formula, functional, result
W(110) [Im-3m]/orthorhombic Ag2GeO3(011) interface, r2SCAN+rVV10, minimum interfacial distance 1.98 Å; interfacial dipole -0.11 eV
I-4 Ni3P(110) on I-43m Ca4Al6O13(100), r2SCAN+rVV10, minimum interfacial distance 1.95 Å; interfacial dipole 2.29 eV
R-3 Ba2BiSbO6(01-12) on Fm-3m PbS(100), r2SCAN+rVV10, minimum interfacial distance 2.39 Å
Pmmn TaNi3(010) on P63/mmc InSe(0001), r2SCAN+rVV10, minimum interfacial distance 2.26 Å; interfacial dipole -0.02 eV
rhombohedral Bi(0001)/cubic BeTe(110) interface, r2SCAN+rVV10, minimum interfacial distance 2.97 Å; interfacial dipole -0.10 eV
tetragonal KInTe2(211)/orthorhombic Si2N2O(100) interface, r2SCAN+rVV10, minimum interfacial distance 2.03 Å
cubic Au(100)/tetragonal ZrSiO4(110) interface, r2SCAN+rVV10, minimum interfacial distance 2.37 Å; interfacial dipole 0.37 eV
cubic ScAl3(111)/hexagonal BaNiO3(10-10) interface, r2SCAN+rVV10, minimum interfacial distance 1.77 Å; interfacial dipole 1.82 eV
cubic Al(111)/hexagonal Si3N4(0001) interface, r2SCAN+rVV10, minimum interfacial distance 1.90 Å; interfacial dipole -0.62 eV
tetragonal MgAs4(100)/cubic Cu3NbS4(110) interface, r2SCAN+rVV10, minimum interfacial distance 2.30 Å
hexagonal RhTe(10-10)/orthorhombic InGaN2(100) [wurtzite (11-20)] interface, r2SCAN+rVV10, minimum interfacial distance 2.34 Å; interfacial dipole 0.21 eV
cubic ScSb(100)/orthorhombic SrCaGe(001) interface, r2SCAN+rVV10, minimum interfacial distance 2.81 Å; interfacial dipole 2.03 eV
tetragonal SrNb4O6(001)/cubic Ag3PO4(100) interface, r2SCAN+rVV10, minimum interfacial distance 2.31 Å; interfacial dipole -4.71 eV
Pnma IrGe(011) on P3221 SiO2(10-10), r2SCAN+rVV10, minimum interfacial distance 1.78 Å
cubic VN(100)/monoclinic ZrO2(110) interface, r2SCAN+rVV10, minimum interfacial distance 1.97 Å; interfacial dipole 0.43 eV
cubic Pt(100)/orthorhombic AlGaN2(010) [wurtzite (10-10)] interface, r2SCAN+rVV10, minimum interfacial distance 2.06 Å; interfacial dipole 0.75 eV
tetragonal Nb5Te4(100)/monoclinic As2Se3(010) interface, r2SCAN+rVV10, minimum interfacial distance 2.84 Å; interfacial dipole -0.31 eV
orthorhombic Ti2Se(010)/orthorhombic SrY2O4(100) interface, r2SCAN+rVV10, minimum interfacial distance 1.85 Å; interfacial dipole 2.13 eV
tetragonal TaP(101)/cubic RbCaF3(100) interface, r2SCAN+rVV10, minimum interfacial distance 2.10 Å; interfacial dipole 2.63 eV
hexagonal BaAg5(0001)/orthorhombic SrCO3(001) interface, r2SCAN+rVV10, minimum interfacial distance 2.65 Å; interfacial dipole 1.96 eV
Fd-3m HfMo2(100) on I-42m Cu2HgGeS4(001), r2SCAN+rVV10, minimum interfacial distance 2.39 Å; interfacial dipole -1.36 eV
hexagonal YSi2(10-10)/orthorhombic Sr2GeSe4(010) interface, r2SCAN+rVV10, minimum interfacial distance 2.67 Å; interfacial dipole 0.93 eV
hexagonal Ti5Si3(0001)/orthorhombic AgCu2PS4(010) interface, r2SCAN+rVV10, minimum interfacial distance 2.30 Å; interfacial dipole -2.43 eV
hexagonal Ti2AlC(0001)/cubic SrN2O6(111) interface, r2SCAN+rVV10, minimum interfacial distance 1.85 Å; interfacial dipole -0.72 eV